Calculated properties

[DFT-PBEsol] MgCdZnTe3 (magnesium cadmium zinc telluride) (space group #186): electron band mass = 0.10 m_e
[rVV10] Hf-Ir-Zn compound HfIr2Zn (space group #225): calculated energy band gap = 0.00 eV